Computed values

Compound  Symmetry  Theory  Volume per atom [Å^3/atom]
hexagonal Ag7Pd2  No. 189  DFT-r2SCAN  16.9
triclinic ordered AgZnAl0.75Ga0.25Te3  No. 1  DFT-HSE06  30.3
orthorhombic MoTiV2O8  No. 71  DFT-r2SCAN  10.4
tetragonal ZnMg2O3  No. 129  DFT-HSE06  9.5